{"compound": "monoclinic Pd4Pt3Au", "space_group": "#12", "method": "r²SCAN", "distance between nearest platinum atoms [angstrom]": 2.74, "nearest-neighbour Pd–Pt distance [angstrom]": 2.76, "nearest-neighbour Pd–Au distance [angstrom]": 2.79}
{"compound": "monoclinic NaCeP4O12", "space_group": "#14", "method": "r²SCAN+U", "nearest-neighbour P–O distance [angstrom]": 1.48, "nearest-neighbour Na–O distance [angstrom]": 2.37, "nearest-neighbour Ce–O distance [angstrom]": 2.43}
{"compound": "CoThF6", "space_group": "R-3", "method": "r²SCAN+U", "nearest-neighbour Co–F distance [angstrom]": 2.03, "nearest-neighbour Th–F distance [angstrom]": 2.24}
{"compound": "orthorhombic CsHgNpS3", "space_group": "#63", "method": "r²SCAN+rVV10", "nearest-neighbour Hg–S distance [angstrom]": 2.47, "nearest-neighbour Np–S distance [angstrom]": 2.85, "nearest-neighbour Cs–S distance [angstrom]": 3.48}